DFT results

At the HSE12+SOC level, a (110)-oriented surface of ordered Ba0.5Ca1.5Ge (Pmc2_1, No. 26) (d_slab = 4.3 Å) shows a computed electronic band gap of 0.24 eV. At the HSE06 level, the (100) surface of ScAlGe (Cmcm) (5.9 Å film) shows a computed electronic band gap of 0.00 eV.